First-principles data

We ran r²SCAN on HfAgAuIn intermetallic (F$\bar{4}$3m) and found that its formation enthalpy is -0.26 eV atom⁻¹.

We ran r²SCAN on CaRh2Ga3 (Cmcm) and found that its formation enthalpy is -0.73 eV atom⁻¹.